Crystal, Symmetry, Case, Method, Result
GaAlP₂ (gallium aluminum phosphide), #156, "neutral aluminum vacancy (site 2 of 3), 36 atoms/cell", DFT (PBEsol), average outward breathing displacement of the defect's nearest neighbours -0.213 Å; largest displacement of a host atom 0.216 Å
Sc₃AlN₄ (scandium aluminum nitride), #12, "(010)-oriented surface, 4.6 Å thick film", DFT (PBEsol), EA 3.3 eV